[PET-OMAD-S (machine-learned potential)] KSbN2 (Fd-3m, no. 227): shear modulus (Hill average) = 26.08 GPa, Young's modulus (Hill average) = 70.02 GPa, elastic constant C11 = 87.39 GPa, elastic constant C12 = 67.43 GPa, elastic constant C44 = 48.49 GPa, Poisson's ratio (Hill average) = 0.343